compound & case & method & remark & result \\
\hline
a free-standing (211) film of 5 cation layers cut from antipolar orthorhombic (Pbca) HfO2 & indexed on a 10.0 × 5.2 × 5.0 Å cell, with 4 H2O taken up on each face per 89 Å² cell & r²SCAN+rVV10 & not checked against measurements & relative energy (references: bulk monoclinic P21/c and free H$_2$O, 0 K) 167.1 meV per cation; parent-crystal ΔE vs. bulk monoclinic (P21/c) 24.0 meV per cation \\
antipolar Pbca ZrO$_2$ (201) slab in vacuum (8 cation layers) & indexed on a 10.1 × 5.3 × 5.1 Å cell, with 3 H2O taken up on each face per 75 Å² cell & r²SCAN on r²SCAN+rVV10 geometries & not checked against measurements & relative energy (references: bulk monoclinic P21/c and free H$_2$O, 0 K) 186.2 meV per cation; parent-crystal ΔE vs. bulk monoclinic (P21/c) 39.8 meV per cation \\
vacuum-separated Hf$_{0.5}$Zr$_{0.5}$O$_2$ (-111) slab containing 5 cation layers and constructed from the monoclinic structure (space group P21/c) & Hf and Zr in alternate planes, with 1 H2O taken up on each face per 44 Å² cell & one-shot HSE06 on r²SCAN+rVV10 orbitals and geometries & not checked against measurements & relative energy (references: bulk monoclinic P21/c and free H$_2$O, 0 K) 167.9 meV per cation \\